Q: What does r2SCAN+U, for one domain at 0 K give for LiCrTe₂O₆ in No. 143?
A: The abs(d33) is 10.1 pC/N.